Relaxed structures from a DFT study of Sb on Pt's site at the top of the slip by 1/6[11-2] on (111) in Pt (Fm-3m)

They can include metastable forms and reference structures, such as a clean host or a free molecule. Learned potentials proposed many of the starting structures, and made any amorphous part.

A guest at one site (Pt119Sb), relaxed in r2SCAN with the slip held:
120
Lattice="8.3613 -4.8274 0 0 9.6548 0 -0.1672 1.5126 22.8473" pbc="T T T"
Pt 5.573 -1.608 1.086
Pt 1.394 0.804 1.092
Pt 4.181 0.805 1.09
Pt 6.969 0.805 1.086
Pt 0.002 3.217 1.09
Pt 2.787 3.217 1.093
Pt 5.572 3.217 1.09
Pt 1.394 5.632 1.088
Pt 4.18 5.632 1.088
Pt 6.966 5.632 1.088
Pt 0.001 8.047 1.088
Pt 2.787 8.048 1.087
Pt 4.183 -0.802 3.362
Pt 6.978 -0.81 3.353
Pt 0.002 1.605 3.363
Pt 2.788 1.609 3.371
Pt 5.573 1.605 3.363
Pt 1.398 4.024 3.364
Pt 4.176 4.023 3.365
Pt 6.957 4.019 3.354
Pt 0 6.437 3.358
Pt 2.787 6.447 3.354
Pt 5.574 6.437 3.358
Pt 1.391 8.853 3.363
Pt 6.97 -2.415 5.629
Pt 2.788 -0.001 5.642
Pt 5.583 -0.006 5.621
Pt 1.395 2.414 5.642
Pt 4.18 2.413 5.643
Pt 6.965 2.412 5.629
Pt 0.003 4.829 5.629
Pt 2.787 4.836 5.624
Pt 5.571 4.828 5.63
Pt 1.392 7.244 5.629
Pt 4.182 7.243 5.629
Pt -0.009 9.65 5.621
Pt 5.571 -1.609 7.897
Pt 1.389 0.802 7.91
Pt 4.185 0.804 7.915
Pt 6.966 0.808 7.896
Pt -0.009 3.223 7.901
Pt 2.789 3.221 7.916
Pt 5.584 3.224 7.903
Pt 1.392 5.629 7.898
Pt 4.182 5.629 7.899
Pt 6.969 5.635 7.898
Pt 0.003 8.046 7.897
Pt 2.786 8.034 7.901
Pt 4.183 -0.821 10.207
Pt 6.961 -0.8 10.202
Pt -0.015 1.613 10.212
Sb 2.774 1.604 10.247
Pt 5.592 1.616 10.208
Pt 1.38 4.034 10.211
Pt 4.194 4.032 10.211
Pt 6.978 4.028 10.202
Pt 0.005 6.436 10.202
Pt 2.788 6.428 10.204
Pt 5.574 6.439 10.203
Pt 1.392 8.837 10.211
Pt 4.034 0.701 12.548
Pt 5.418 -1.706 12.554
Pt 8.202 -1.713 12.554
Pt 1.191 0.686 12.577
Pt 6.817 0.698 12.553
Pt 2.625 3.145 12.551
Pt 5.405 3.122 12.554
Pt 8.181 3.111 12.551
Pt 1.23 5.545 12.556
Pt 6.787 5.529 12.552
Pt 4.014 5.557 12.554
Pt 2.619 7.959 12.554
Pt 8.191 -3.308 14.862
Pt 4.01 -0.904 14.859
Pt 6.796 -0.898 14.855
Pt 2.622 1.513 14.853
Pt 5.408 1.517 14.855
Pt 8.194 1.512 14.856
Pt 1.221 3.926 14.861
Pt 4.017 3.926 14.856
Pt 6.806 3.929 14.855
Pt 2.62 6.335 14.856
Pt 5.406 6.339 14.856
Pt 1.23 8.748 14.861
Pt 6.799 -2.508 17.123
Pt 2.621 -0.097 17.122
Pt 5.404 -0.096 17.122
Pt 8.189 -0.094 17.126
Pt 1.226 2.318 17.124
Pt 4.014 2.317 17.121
Pt 6.802 2.32 17.123
Pt 2.619 4.728 17.124
Pt 5.41 4.731 17.124
Pt 8.198 4.733 17.123
Pt 1.227 7.142 17.123
Pt 4.013 7.139 17.125
Pt 5.406 -1.706 19.39
Pt 8.193 -1.705 19.394
Pt 1.227 0.709 19.39
Pt 4.012 0.709 19.39
Pt 6.798 0.709 19.391
Pt 2.619 3.123 19.393
Pt 5.407 3.122 19.392
Pt 8.196 3.122 19.39
Pt 1.226 5.535 19.393
Pt 4.014 5.533 19.394
Pt 6.803 5.536 19.392
Pt 2.62 7.948 19.391
Pt 8.194 -3.315 21.664
Pt 4.014 -0.901 21.66
Pt 6.8 -0.901 21.663
Pt 2.62 1.512 21.663
Pt 5.407 1.513 21.662
Pt 8.195 1.513 21.662
Pt 1.226 3.926 21.667
Pt 4.013 3.926 21.666
Pt 6.801 3.926 21.663
Pt 2.62 6.34 21.666
Pt 5.407 6.34 21.663
Pt 1.226 8.754 21.661

A guest at one site (Pt119Sb), relaxed in r2SCAN with the slip held:
120
Lattice="8.3613 -4.8274 0 0 9.6548 0 -0.1672 1.5126 22.8473" pbc="T T T"
Pt 5.583 -1.613 1.077
Pt 1.394 0.803 1.097
Pt 4.18 0.801 1.087
Pt 6.968 0.805 1.082
Pt 0.004 3.218 1.088
Pt 2.784 3.218 1.089
Pt 5.565 3.214 1.078
Pt 1.394 5.641 1.078
Pt 4.18 5.633 1.082
Pt 6.968 5.629 1.088
Pt -0.002 8.049 1.086
Pt 2.789 8.049 1.086
Pt 4.191 -0.81 3.349
Pt 6.958 4.018 3.35
Pt 6.969 -0.803 3.357
Pt 0 1.61 3.369
Pt 2.788 1.61 3.369
Pt 5.573 1.607 3.357
Pt 1.393 4.033 3.352
Pt 4.179 4.024 3.357
Pt -0.002 6.438 3.355
Pt 2.788 6.438 3.356
Pt 5.575 6.435 3.357
Pt 1.394 8.848 3.368
Pt 6.957 -2.406 5.631
Pt 2.787 -0.001 5.636
Pt 5.568 0.006 5.63
Pt 1.392 2.413 5.64
Pt 4.191 2.42 5.631
Pt 6.976 2.416 5.629
Pt -0.003 4.822 5.63
Pt 2.79 4.82 5.631
Pt 5.58 4.833 5.63
Pt 1.394 7.227 5.629
Pt 4.174 7.241 5.629
Pt 0.001 9.656 5.637
Pt 5.569 -1.606 7.903
Pt 4.186 0.805 7.909
Pt 6.967 0.804 7.9
Pt -0.008 3.226 7.911
Pt 2.791 3.224 7.911
Pt 5.578 3.22 7.901
Pt 1.394 5.627 7.902
Pt 4.181 5.631 7.9
Pt 6.962 5.635 7.909
Pt -0.001 8.038 7.907
Pt 2.79 8.035 7.908
Sb 1.398 0.807 7.974
Pt 4.177 -0.803 10.219
Pt 6.959 -0.803 10.214
Pt -0.026 1.616 10.235
Pt 2.826 1.632 10.236
Pt 5.591 1.613 10.207
Pt 1.393 4.019 10.221
Pt 4.192 4.034 10.209
Pt 6.968 4.022 10.215
Pt -0.002 6.42 10.21
Pt 2.783 6.427 10.213
Pt 5.559 6.442 10.21
Pt 1.386 8.827 10.231
Pt 5.415 -1.711 12.556
Pt 8.195 -1.691 12.568
Pt 1.226 0.707 12.558
Pt 4.011 0.699 12.564
Pt 6.798 0.713 12.552
Pt 2.61 3.124 12.567
Pt 5.398 3.115 12.55
Pt 8.193 3.125 12.556
Pt 1.227 5.545 12.558
Pt 4.015 5.529 12.553
Pt 6.8 5.532 12.557
Pt 2.633 7.944 12.565
Pt 8.194 -3.314 14.853
Pt 4.018 -0.904 14.859
Pt 6.802 -0.899 14.856
Pt 2.617 1.512 14.856
Pt 5.404 1.512 14.852
Pt 8.192 1.515 14.853
Pt 1.226 3.932 14.862
Pt 4.012 3.925 14.854
Pt 6.797 3.924 14.851
Pt 2.623 6.34 14.855
Pt 5.41 6.338 14.852
Pt 1.227 8.753 14.851
Pt 6.802 -2.51 17.121
Pt 2.619 -0.097 17.118
Pt 5.407 -0.097 17.119
Pt 8.194 -0.095 17.123
Pt 1.225 2.318 17.122
Pt 4.011 2.317 17.12
Pt 6.799 2.317 17.115
Pt 2.62 4.732 17.122
Pt 5.408 4.73 17.117
Pt 8.194 4.731 17.116
Pt 1.227 7.145 17.118
Pt 4.016 7.142 17.119
Pt 5.406 -1.706 19.387
Pt 8.193 -1.706 19.392
Pt 1.226 0.708 19.389
Pt 4.013 0.708 19.387
Pt 6.8 0.708 19.386
Pt 2.62 3.122 19.392
Pt 5.408 3.121 19.385
Pt 8.195 3.122 19.384
Pt 1.226 5.535 19.389
Pt 4.014 5.535 19.386
Pt 6.801 5.535 19.387
Pt 2.619 7.949 19.385
Pt 8.194 -3.315 21.663
Pt 4.013 -0.901 21.657
Pt 6.802 -0.902 21.66
Pt 2.619 1.513 21.662
Pt 5.407 1.513 21.657
Pt 8.194 1.512 21.657
Pt 1.226 3.925 21.664
Pt 4.012 3.926 21.659
Pt 6.801 3.927 21.656
Pt 2.62 6.34 21.658
Pt 5.407 6.341 21.658
Pt 1.226 8.754 21.658

A guest at one site (Pt119Sb), relaxed in r2SCAN with the slip held:
120
Lattice="8.3613 -4.8274 0 0 9.6548 0 -0.1672 1.5126 22.8473" pbc="T T T"
Pt 5.575 -1.611 1.082
Pt 1.393 0.802 1.089
Pt 4.194 0.798 1.073
Pt 6.971 0.806 1.082
Pt -0.001 3.218 1.089
Pt 2.789 3.218 1.089
Pt 5.574 3.217 1.082
Pt 1.394 5.644 1.075
Pt 4.178 5.634 1.082
Pt 6.955 5.626 1.074
Pt -0.002 8.047 1.082
Pt 2.789 8.047 1.082
Pt 4.175 -0.805 3.361
Pt 6.956 -0.798 3.358
Pt -0.005 1.607 3.357
Pt 2.792 1.607 3.356
Pt 5.572 1.613 3.361
Pt 1.394 4.028 3.359
Pt 4.192 4.03 3.359
Pt 6.973 4.022 3.361
Pt -0.003 6.432 3.361
Pt 2.79 6.433 3.361
Pt 5.576 6.441 3.362
Pt 1.393 8.836 3.359
Pt 6.961 -2.414 5.64
Pt 2.791 -0.006 5.64
Pt 5.575 0 5.64
Sb 1.394 2.413 5.649
Pt 4.187 2.414 5.64
Pt 6.967 2.413 5.641
Pt -0.003 4.834 5.641
Pt 2.791 4.835 5.642
Pt 5.573 4.827 5.641
Pt 1.394 7.241 5.641
Pt 4.181 7.242 5.641
Pt -0.005 9.647 5.64
Pt 5.575 -1.613 7.917
Pt 1.395 0.798 7.919
Pt 4.193 0.798 7.919
Pt 6.972 0.806 7.918
Pt -0.006 3.223 7.922
Pt 2.793 3.222 7.924
Pt 5.573 3.213 7.918
Pt 1.394 5.645 7.921
Pt 4.176 5.633 7.919
Pt 6.956 5.625 7.918
Pt -0.003 8.048 7.918
Pt 2.79 8.049 7.918
Pt 4.169 -0.806 10.222
Pt 6.947 -0.797 10.23
Pt 0.002 1.61 10.209
Pt 2.787 1.611 10.211
Pt 5.57 1.614 10.222
Pt 1.395 4.024 10.213
Pt 4.204 4.035 10.231
Pt 6.978 4.022 10.22
Pt -0.005 6.428 10.223
Pt 2.789 6.431 10.223
Pt 5.579 6.443 10.221
Pt 1.39 8.831 10.229
Pt 8.193 -1.705 12.548
Pt 1.228 0.708 12.547
Pt 2.62 3.121 12.548
Pt 5.403 -1.704 12.559
Pt 4.012 0.709 12.552
Pt 6.797 0.711 12.563
Pt 5.409 3.124 12.561
Pt 8.195 3.12 12.56
Pt 1.225 5.532 12.555
Pt 4.014 5.534 12.563
Pt 6.803 5.538 12.551
Pt 2.621 7.945 12.563
Pt 8.195 -3.315 14.846
Pt 2.619 1.513 14.847
Pt 1.226 3.926 14.849
Pt 4.016 -0.901 14.852
Pt 6.804 -0.903 14.852
Pt 5.406 1.512 14.852
Pt 8.195 1.514 14.854
Pt 4.009 3.925 14.853
Pt 6.799 3.927 14.851
Pt 2.619 6.341 14.854
Pt 5.408 6.339 14.852
Pt 1.226 8.757 14.85
Pt 6.801 -2.511 17.115
Pt 2.62 -0.096 17.112
Pt 5.407 -0.097 17.114
Pt 8.194 -0.096 17.118
Pt 1.226 2.317 17.114
Pt 4.013 2.317 17.115
Pt 6.8 2.317 17.116
Pt 2.619 4.731 17.118
Pt 5.407 4.73 17.114
Pt 8.194 4.732 17.112
Pt 1.226 7.145 17.116
Pt 4.014 7.144 17.116
Pt 5.406 -1.706 19.382
Pt 8.194 -1.705 19.385
Pt 1.226 0.711 19.382
Pt 4.012 0.708 19.381
Pt 6.801 0.706 19.384
Pt 2.62 3.122 19.386
Pt 5.407 3.122 19.382
Pt 8.194 3.121 19.382
Pt 1.226 5.534 19.386
Pt 4.013 5.534 19.384
Pt 6.802 5.536 19.381
Pt 2.62 7.949 19.382
Pt 5.416 1.508 21.647
Pt 5.398 6.336 21.648
Pt 1.226 8.763 21.647
Pt 8.192 -3.312 21.657
Pt 4.013 -0.9 21.654
Pt 6.801 -0.904 21.657
Pt 2.622 1.515 21.657
Pt 8.198 1.513 21.657
Pt 1.226 3.925 21.664
Pt 4.013 3.923 21.657
Pt 6.801 3.927 21.654
Pt 2.616 6.34 21.657

A guest at one site (Pt119Sb), relaxed in r2SCAN with the slip held:
120
Lattice="8.3613 -4.8274 0 0 9.6548 0 -0.1672 1.5126 22.8473" pbc="T T T"
Pt 5.57 -1.61 1.086
Pt 8.35 -1.602 1.083
Pt 1.387 0.801 1.08
Pt 4.187 0.801 1.08
Pt 6.966 0.809 1.085
Pt 2.787 3.225 1.082
Pt 5.586 3.225 1.083
Pt 1.39 5.629 1.086
Pt 4.184 5.629 1.086
Pt 6.969 5.636 1.086
Pt 0.004 8.045 1.086
Pt 2.787 8.032 1.083
Pt 4.185 -0.813 3.369
Pt 6.968 -0.805 3.369
Pt -0.006 1.609 3.369
Sb 2.787 1.607 3.363
Pt 5.58 1.609 3.368
Pt 1.39 4.031 3.37
Pt 4.184 4.031 3.37
Pt 6.967 4.023 3.369
Pt -0.001 6.437 3.369
Pt 2.787 6.437 3.37
Pt 5.575 6.436 3.369
Pt 1.389 8.843 3.369
Pt 6.971 -2.418 5.649
Pt 6.964 2.41 5.648
Pt 0.005 4.828 5.649
Pt 5.569 4.828 5.649
Pt 1.39 7.245 5.649
Pt 4.184 7.245 5.649
Pt 2.787 -0.005 5.651
Pt 5.586 -0.007 5.651
Pt 1.39 2.416 5.653
Pt 4.184 2.416 5.652
Pt 2.787 4.841 5.653
Pt -0.012 9.648 5.651
Pt 5.573 -1.61 7.92
Pt 1.391 0.803 7.915
Pt 4.183 0.804 7.915
Pt 6.968 0.806 7.92
Pt -0.01 3.224 7.93
Pt 2.787 3.221 7.916
Pt 5.584 3.224 7.929
Pt 1.392 5.631 7.921
Pt 4.182 5.631 7.921
Pt 6.968 5.633 7.92
Pt 0.001 8.044 7.919
Pt 2.787 8.035 7.928
Pt 4.175 -0.806 10.216
Pt 6.955 -0.798 10.226
Pt 0.001 1.614 10.217
Pt 2.787 1.611 10.209
Pt 5.573 1.614 10.216
Pt 1.389 4.02 10.218
Pt 4.185 4.02 10.218
Pt 6.979 4.028 10.224
Pt 0.001 6.436 10.217
Pt 2.788 6.424 10.225
Pt 5.574 6.436 10.217
Pt 1.398 8.849 10.216
Pt 1.227 0.709 12.549
Pt 4.013 0.708 12.549
Pt 5.408 -1.705 12.55
Pt 8.195 -1.706 12.554
Pt 6.801 0.709 12.552
Pt 2.62 3.12 12.551
Pt 5.406 3.121 12.554
Pt 8.194 3.122 12.551
Pt 1.226 5.535 12.553
Pt 4.013 5.535 12.554
Pt 6.799 5.537 12.552
Pt 2.62 7.949 12.553
Pt 8.194 -3.315 14.847
Pt 4.014 -0.901 14.845
Pt 6.801 -0.902 14.847
Pt 2.62 1.512 14.847
Pt 5.407 1.512 14.847
Pt 8.194 1.513 14.846
Pt 1.227 3.926 14.849
Pt 4.013 3.926 14.849
Pt 6.8 3.926 14.847
Pt 2.62 6.34 14.849
Pt 5.407 6.34 14.846
Pt 1.226 8.755 14.845
Pt 6.8 -2.51 17.11
Pt 2.62 -0.094 17.11
Pt 5.406 -0.097 17.109
Pt 8.196 -0.097 17.111
Pt 1.226 2.318 17.113
Pt 4.013 2.318 17.114
Pt 6.801 2.317 17.11
Pt 2.62 4.73 17.113
Pt 5.406 4.73 17.111
Pt 8.195 4.731 17.109
Pt 1.226 7.144 17.11
Pt 4.013 7.144 17.11
Pt 5.406 -1.706 19.378
Pt 8.194 -1.709 19.381
Pt 1.224 0.711 19.381
Pt 4.016 0.711 19.381
Pt 6.808 0.703 19.372
Pt 2.62 3.122 19.388
Pt 5.407 3.118 19.381
Pt 8.195 3.122 19.378
Pt 1.229 5.536 19.381
Pt 4.011 5.536 19.381
Pt 6.793 5.531 19.372
Pt 2.62 7.959 19.371
Pt 8.183 -3.321 21.645
Pt 5.418 1.506 21.645
Pt 2.62 6.352 21.645
Pt 4.015 -0.9 21.652
Pt 6.801 -0.903 21.653
Pt 2.62 1.51 21.659
Pt 8.196 1.514 21.652
Pt 1.225 3.927 21.658
Pt 4.015 3.927 21.658
Pt 6.8 3.925 21.653
Pt 5.405 6.342 21.652
Pt 1.224 8.754 21.652

A guest at one site (Pt119Sb), relaxed in r2SCAN with the slip held:
120
Lattice="8.3613 -4.8274 0 0 9.6548 0 -0.1672 1.5126 22.8473" pbc="T T T"
Pt 5.575 -1.609 1.093
Sb 1.394 0.806 1.091
Pt 4.189 0.804 1.092
Pt 6.968 0.805 1.093
Pt -0.004 3.226 1.094
Pt 2.791 3.226 1.094
Pt 5.573 3.218 1.093
Pt 1.394 5.632 1.094
Pt 4.18 5.632 1.093
Pt 6.96 5.631 1.093
Pt -0.005 8.037 1.093
Pt 2.791 8.038 1.093
Pt 4.192 -0.811 3.379
Pt 6.973 -0.803 3.377
Pt -0.005 1.611 3.381
Pt 2.792 1.611 3.381
Pt 5.572 1.606 3.376
Pt 1.394 4.036 3.38
Pt 4.176 4.024 3.376
Pt 6.957 4.016 3.379
Pt -0.003 6.439 3.377
Pt 2.791 6.44 3.377
Pt 5.576 6.434 3.376
Pt 1.393 8.843 3.38
Pt 2.788 -0.001 5.648
Pt 1.394 2.416 5.649
Pt -0.001 9.653 5.648
Pt 6.959 -2.408 5.661
Pt 5.574 0.002 5.651
Pt 4.19 2.42 5.66
Pt 6.968 2.412 5.652
Pt -0.001 4.827 5.653
Pt 2.789 4.827 5.653
Pt 5.574 4.829 5.651
Pt 1.394 7.23 5.659
Pt 4.181 7.24 5.652
Pt 5.566 -1.605 7.924
Pt 1.394 0.805 7.913
Pt 4.18 0.807 7.916
Pt 6.968 0.804 7.919
Pt -0.002 3.216 7.918
Pt 2.789 3.216 7.918
Pt 5.582 3.222 7.924
Pt 1.393 5.624 7.924
Pt 4.181 5.632 7.919
Pt 6.968 5.635 7.917
Pt 0.003 8.045 7.916
Pt 2.784 8.045 7.917
Pt 4.18 -0.804 10.213
Pt 6.967 -0.805 10.215
Pt 0 1.61 10.214
Pt 2.788 1.61 10.213
Pt 5.575 1.609 10.214
Pt 1.394 4.022 10.215
Pt 4.181 4.022 10.215
Pt 6.968 4.022 10.213
Pt 0.001 6.436 10.214
Pt 2.786 6.436 10.214
Pt 5.573 6.436 10.214
Pt 1.393 8.853 10.213
Pt 5.408 -1.706 12.547
Pt 8.195 -1.706 12.549
Pt 1.226 0.707 12.55
Pt 4.014 0.707 12.545
Pt 6.801 0.709 12.548
Pt 2.619 3.121 12.548
Pt 5.406 3.122 12.547
Pt 8.194 3.123 12.545
Pt 1.226 5.536 12.549
Pt 4.013 5.536 12.548
Pt 6.799 5.535 12.547
Pt 2.62 7.95 12.545
Pt 8.194 -3.315 14.844
Pt 4.014 -0.901 14.841
Pt 6.803 -0.902 14.843
Pt 2.62 1.512 14.844
Pt 5.407 1.513 14.841
Pt 8.193 1.513 14.842
Pt 1.226 3.926 14.844
Pt 4.01 3.925 14.842
Pt 6.8 3.926 14.841
Pt 2.62 6.34 14.842
Pt 5.407 6.34 14.841
Pt 1.226 8.755 14.842
Pt 6.801 -2.513 17.108
Pt 2.622 -0.094 17.108
Pt 5.414 -0.101 17.1
Pt 8.197 -0.096 17.108
Pt 1.226 2.318 17.113
Pt 4.013 2.314 17.108
Pt 6.801 2.317 17.106
Pt 2.617 4.731 17.108
Pt 5.4 4.727 17.1
Pt 8.192 4.733 17.108
Pt 4.013 7.144 17.106
Pt 1.226 7.153 17.1
Pt 5.406 -1.707 19.377
Pt 8.192 -1.704 19.381
Pt 1.226 0.707 19.382
Pt 4.023 0.702 19.368
Pt 6.801 0.709 19.376
Pt 2.622 3.124 19.381
Pt 5.408 3.12 19.377
Pt 8.193 3.122 19.376
Pt 1.226 5.546 19.368
Pt 4.013 5.537 19.376
Pt 6.791 5.529 19.369
Pt 2.621 7.949 19.376
Pt 8.188 -3.318 21.651
Pt 4.01 -0.902 21.656
Pt 6.79 -0.895 21.653
Pt 2.626 1.509 21.651
Pt 5.406 1.516 21.656
Pt 8.191 1.51 21.655
Pt 1.226 3.933 21.652
Pt 4.024 3.933 21.653
Pt 6.804 3.925 21.656
Pt 2.623 6.337 21.655
Pt 5.408 6.344 21.656
Pt 1.226 8.741 21.653
